- B19 WIr (space group Pmma): PBEsol average surface energy γ_avg of the Wulff particle 3.25 J m-2, area fraction of the dominant facet family in the Wulff shape 23 %, flatness of the Wulff polyhedron 1.06, particle elongation (Gibbs–Wulff construction) 1.02, Wulff shape sphericity Ψ 0.94, nanoparticle formation energy (size 5 nm) 0.064 eV/atom